formula	space group	system	method	remark	calculated band gap [eV]	lab value
cherepanovite (RhAs)	-	(100) surface, t<sub>film</sub> = 11.2 Å	DFT-LDA	-	0.00	bulk RhAs (B31, Pnma): band gap = 0 eV (a metal, no gap)
NbNiAs	-	(100) slab, thickness of about 9 Å, with substitution of the outermost As by P	HISS+SOC	-	0.00	-
W6Fe7	R-3m	(10-11) surface, 4.0 Å film	PBEsol+DMFT	-	0.00	-
Ta<sub>4</sub>Nb<sub>3</sub>WIr<sub>2</sub>	Amm2, no. 38	-	GGA-PBEsol	doubtful: it relaxed to a cell whose proportions differ from the given one's by over 8%	0.00	-
Y<sub>2</sub>AuSi<sub>2</sub>	P4/mbm, no. 127	(100) surface, t<sub>film</sub> = 6.8 Å	HSE	-	0.00	-
BaPbCl4	P4/mmm	(101) surface, 8.2 Å film	HSE	-	4.43	-
ZrO<sub>2</sub>	C2/m, no. 12	(010) surface, t<sub>film</sub> = 16.3 Å	HISS+SOC	-	6.21	bulk ZrO2 (phase not stated): band gap = 5.8 eV (indirect)
LaAuGaAl<sub>2</sub>	Imm2, no. 44	-	HSE	-	0.00	-